DFT results

At the r2SCAN meta-GGA level, Si_Al at the Σ5 (210)[001] STGB of CsCl-type NiAl (lowest-energy site, one solute atom per 0.73 nm²) shows a solute-to-nearest-Ni distance for the Si solute of 2.32 Å, a solute-to-nearest-Al distance for the Si solute of 2.85 Å, a net Bader charge of the Si solute of 0.27 e and a Voronoi volume of the Si solute of 11.0 Å3.